Calculated properties

Calculations on MoTiY₂O₈ (space group No. 82) with r2SCAN meta-GGA yield an E_f of -3.26 eV per atom.